First-principles data

## cubic diamond (carbon), S_{C}-V_{C}, charge -1, spin 1/2, about D3d symmetry, nucleus: C with 4 C at 1.54 to 1.55 Å, 5.67 Å from the atom with the most spin, mean of 6 alike
PBEsol on HSE06 geometries results
A_iso(¹³C): 6.07 MHz
¹³C anisotropic hyperfine parameter b (A∥ = a + 2b): 0.51 MHz
N↑ − N↓ in the atom's Voronoi cell: 0.004 electrons